Simulation summary

formula  symmetry  system  functional  result
indium arsenide  -  titanium interstitial defect (Tiᵢ)  r2SCAN+rVV10  distance from the Ti atom to its nearest neighbour, As (charge +3) 2.55 Å; distance from the Ti atom to its nearest neighbour, As (charge +2) 2.56 Å
AlIn₃As₄  P4̄3m, #215  indium-site titanium (Ti_In), chemically ordered alloy  r2SCAN+rVV10  distance from the Ti atom to its nearest neighbour, As (charge +1) 2.49 Å; displacement of the Ti atom from the lattice site (charge +1) 0.01 Å; distance from the Ti atom to its nearest neighbour, As (charge 0) 2.53 Å; displacement of the Ti atom from the lattice site (charge 0) 0.01 Å